{"formula": "3C polytype of SiC (F-43m) in which thallium substitutes for 1.56% of the silicon atoms (7.6×10²⁰ dopants per cm³)", "case": "neutral dopants on a regular lattice, r2SCAN cell of the dopant-free crystal, SOC off", "xc": "LAK on r2SCAN geometries", "remark": "not checked against measurements", "total magnetization per dopant atom [μB]": 0.99, "on-site magnetic moment of thallium [μB]": 0.08, "local magnetic moment on the neighbors of Tl [μB]": 0.29}
{"formula": "cubic BN (F-43m) with Si/(Si+N) = 1.56% (1.3×10²¹ cm⁻³)", "case": "neutral dopant in a 3m configuration, repeated periodically, cell clamped at the dopant-free r2SCAN lattice, SO coupling ignored", "xc": "r²SCAN", "remark": "not checked against measurements; another form is close in energy, and other methods may prefer it", "total magnetization per dopant atom [μB]": 1, "on-site magnetic moment of silicon [μB]": 0.21, "local magnetic moment on the neighbors of Si [μB]": 0.29}
{"formula": "Ta_Zn-doped Zn2SnO4 (P4122) at 6.25% site fraction, 1.5×10²¹ Ta/cm³", "case": "periodically repeated neutral dopants, site with 6 O neighbors and point symmetry 1, r2SCAN lattice constants of the pristine host, no SOC", "xc": "LAK on r2SCAN geometries", "remark": "not checked against measurements; its carriers are neither clearly free nor bound", "total magnetization per dopant atom [μB]": 0.91, "on-site magnetic moment of tantalum [μB]": 0.63, "local magnetic moment on the neighbors of Ta [μB]": 0.06}